Computed values

Calculations on In substituting for Ge (4-fold site) in Ge₂Si₇C₃ in Cm (site fraction 1/6) with PBE yield a calculated HOMO-LUMO gap of 0.000 eV. With PBEsol, we obtain for a neutral vacancy on the Se sublattice in ordered CdSe₀.₅Te₀.₅ in P4̄m2 (32-atom supercell, referenced to the pure elements) a formation enthalpy of 2.75 eV. With PBE, we obtain for a (112̄0) slab of NaCu₄Sb₂ in R3̄m (8.6 Å thick film) a D(E) averaged from about 0.2 eV below to about 0.2 eV above E_F of 0.421 states/eV per atom. Calculations on Mn substituting for V in VN in P63/mmc (1 in 18) with PBE (remark: doubtful) yield a D(E) averaged from about 0.4 eV below to about 0.4 eV above E_F of 0.507 states/eV per atom. Calculations on AlVN₂H in P6̄m2 ((0001) biaxial strain ε_∥ = +2%, ordered-cell indexing) with PW91 yield a D(E) averaged from about 0.4 eV below to about 0.4 eV above E_F of 0.228 states/eV per atom, a spin polarization near E_F of -7.85 % and a largest local magnetic moment (spin contribution) of 0.790 μ_B. With PBEsol, we obtain for InAlO₃ in R3c (remark: without LO-TO splitting) a highest optical phonon frequency at Γ of 676 1/cm. With PET-OMAD-S (machine-learned potential), we obtain for a (112̄0) slab of wurtzite InSb (9.2 Å thick film) a surface energy per unit area of 0.38 J m-2. Calculations on a (0001) slab of β-Si₃N₄ (5.8 Å thick film) with rVV10 yield a CBM depth below vacuum of 4.04 eV. Measurements on Si3N4 (amorphous) find an electron affinity of 2.1 eV.